Simulation summary

Crystal & System & Theory & Remark & Initial-state Mg 2p binding-energy shift from the perfect crystal (mean over 3 atoms 3.9 Å from the defect's centre) [eV] & Initial-state Mg 2p binding-energy shift from the perfect crystal (one atom 4.5 Å from the defect's centre) [eV] & Initial-state Mg 2p binding-energy shift from the perfect crystal (one atom 5.4 Å from the defect's centre) [eV] \\
\hline
rock salt MgO & pair made of an Al dopant on a Mg site and a Ga dopant on a Mg site, charge 0 & r2SCAN & such values missed their lab check, which had only other elements & 0.01 & 0.01 & -0.37 \\